Simulation summary

| Formula | Space group | Functional | Electron effective mass [m_e] |
|---|---|---|---|
| K1 Pa1 Pt1 Se3 | Cmcm, #63 | r²SCAN+rVV10 | 12.00 |